Simulation summary

AcPdRuO6 (P-31c, No. 163) by r²SCAN -> calculated least direct gap 1.19 eV, calculated band gap with spin-orbit coupling 1.20 eV
KLa9Si6O26 (P3, No. 143) by r²SCAN -> electrons per atom (filled shells, Si 3p) 0.9, band centre from the valence band top (filled shells, Si 3p) -3.77 eV, electrons per atom (filled shells, O 2p) 4.9, band centre from the valence band top (filled shells, O 2p) -2.08 eV
Mo3PdN (Pm-3m, No. 221) by r²SCAN -> nearest neighbours (Mo–N) 2.04 Å, nearest neighbours (Mo–Pd) 2.89 Å
NiB12H12 (C2/c, No. 15) by r²SCAN+rVV10 -> volume 9.2 Å³/atom
α-manganese selenide (Fm-3m, No. 225) by r²SCAN shifted to the HSE06 gap -> direct absorption at 589 nm 0.00 per μm, efficiency of an ideal solar cell 0.5 μm thick by direct absorption 2.6 %
Pb(SeH)I (P63mc) by r²SCAN shifted to the HSE06 gap + SOC -> refractive index at long wavelengths 2.53, electronic permittivity 6.41, refractive index at 589 nm 2.87, birefringence at long wavelengths 0.217, birefringence at 589 nm 0.377, onset of direct absorption at 1 per μm 2.54 eV
BaPdPtZn (R3m, No. 160) by r²SCAN -> width of hyperbolic range 0.00 eV, mean interband ε2 from 800 to 2500 nm 24
V6AlSb (Pm-3, No. 200) by r²SCAN -> elastic constant (C11) 279 GPa, elastic constant (C12) 123 GPa, elastic constant (C44) 42.2 GPa
NiAgSn6 (R-3, No. 148) by r²SCAN -> interband ε2 (3 eV) 11, interband ε2 (5 eV) 3.1
BaSr2 (Immm, No. 71) by r²SCAN (remark: metallic, and in good metals electrons carry most of the heat) -> bulk over shear modulus 1.90, longitudinal sound speed 2.47 km/s, transverse sound speed 1.37 km/s, mean sound speed 1.53 km/s, Debye temperature 116 K, minimum lattice thermal conductivity 0.19 W/(m K)
N2S3O (Cc) by r²SCAN+rVV10 -> electron density of states mass 14 m_e, effective density of conduction states at 300 K 1.3e+21 per cm³, distance to the next conduction band 0.05 eV, hole mass 6.0 m_e, hole density of states mass 7.3 m_e, effective density of valence states at 300 K 4.9e+20 per cm³
Rh2PdSn4 (R-3m, No. 166) by r²SCAN -> calculated band gap 0.00 eV
Ti5Si2As2 (Cmce, No. 64) by r²SCAN -> permittivity at 633 nm (ε1) 2.0, permittivity at 633 nm (ε2) 15
NbPd5Al4 (P4/mmm, No. 123) by r²SCAN -> shear modulus 63.6 GPa, Young's modulus 171 GPa, Poisson ratio 0.34, density 8.35 g/cm³, hydrostatic bulk modulus 179 GPa, universal anisotropy index 1.5
SrPbHg2F8 (I-4m2) by r²SCAN + SOC -> valence spin splitting 2 meV, conduction spin splitting 0.00 meV
NbMo6Cr (Amm2, No. 38) by r²SCAN -> log moment slope with log volume 6.22, hydrostatic bulk modulus 241 GPa
Sr6Zn5Ga (Cmmm, No. 65) by r²SCAN -> colour CIELAB (L*) 83, colour CIELAB (a*) 0.00, colour CIELAB (b*) 0.00, colour CIELAB (C*) 0.00
Ba3Y2O6 (I4/mmm, No. 139) by r²SCAN -> field gradient Vzz (Y) 15.4 ×10²¹ V/m², field gradient's asymmetry (Y) 0.00
C28H34 (P-1, No. 2) by r²SCAN+rVV10 -> nearest neighbours (C–H) 1.08 Å, nearest neighbours (C–C) 1.39 Å
Pd2Ag3Au6 (C2/m) by r²SCAN -> permittivity at 633 nm (ε1) -8.5, permittivity at 633 nm (ε2) 11
monoclinic silicon pyrophosphate by r²SCAN -> elastic constant (C46) -17.4 GPa
Li2In2SiS6 (Cc, No. 9) by r²SCAN -> electron mass (at 9° from the normal to the ab plane) 0.39 m_e, electron mass (at 9° from a) 0.46 m_e, electron mass (along b) 0.50 m_e
ScHf4Ru5 (P4/mmm, No. 123) by r²SCAN -> formation energy -0.84 eV/atom
C10H12O4 (P-1) by r²SCAN+rVV10 -> electron density of states mass 2.9 m_e, effective density of conduction states at 300 K 1.3e+20 per cm³, distance to the next conduction band 0.10 eV, hole mass 2.0 m_e, hole density of states mass 2.7 m_e, effective density of valence states at 300 K 1.1e+20 per cm³